Simulation summary

Compound, Case, Functional, Remark, Result
gaseous NH2I⁻, "doublet, in loosely held pieces, anion of: iodoamine", ωB97X-D3(BJ), -, minimum interatomic separation between N and H 1.032 Å; N–I distance 3.749 Å
gaseous 4-MeOC6H4NH2⁻, "doublet, in loosely held pieces, anion of: 4-methoxyaniline", ωB97X-D3(BJ), the ion is at best metastable, minimum interatomic separation between N and H 1.015 Å; minimum interatomic separation between N and C 1.455 Å; shortest C-C distance 1.391 Å; minimum interatomic separation between C and H 1.094 Å; minimum interatomic separation between C and O 1.273 Å